DFT results

| formula | space group | case | method | remark | result |
|---|---|---|---|---|---|
| an extra Cr atom in hydrogenated amorphous silicon carbonitride (SiCN:H) with 39% H | - | charge 0, mean over cells | r²SCAN | the glass is a bond-switching model; a saddle is unconfirmed | Bader charge of Cr at the migration saddle point 0.88 e; total spin magnetic moment at the top of the migration barrier 4 μ_B; Cr nearest-neighbor distance at the top of the migration barrier 1.76 angstrom; host strain energy at the saddle point of the hop 3.38 eV |
| cubic TiN (titanium nitride) | Fm-3m | decohesion at a (100) layer of chromium atoms substituting for titanium, 2.79 Cr per nm² or 1 per 4 primitive cells of the plane, neutral cell, cut between atomic planes 2.12 Å apart, with Ti and N outermost on both sides, with Cr in the crystal before cleaving | r²SCAN | - | net Bader charge of chromium 1.56 e; nearest Cr–N separation 2.089 angstrom; magnetic moment on the Cr atom 2.33 μ_B; out-of-plane expansion at the sheet 0.01 angstrom |